substitutional In on an Al site near the amorphous Al2O3/amorphous InGaZn4O7 interface, d = 0.9 Å from interface 1 into a-Al2O3, local coordination 4 × O by hybrid DFT (HSE06) (remark: one site in one model; the glass itself may hold the carrier; not converged with the cell's size; this method missed its lab check; includes rebonding) => vertical charge transition level above the VBM of amorphous InGaZn4O7 (charge +1 → 0) 2.41 eV, energy gained by relaxing the defect in charge state 0 from the geometry of charge state +1 2.07 eV, mass-weighted atomic displacement on charge capture or emission, ΔQ (+1/0) 16.4 amu^½ Å